Calculated properties

formula & space group & theory & K$_0$ [GPa] \\
\hline
MoCrN$_2$ & Cm & SevenNet-l3i5 (machine-learned potential) & 298 \\
InS & P6$_3$/mmc & rev-vdW-DF2 & 30 \\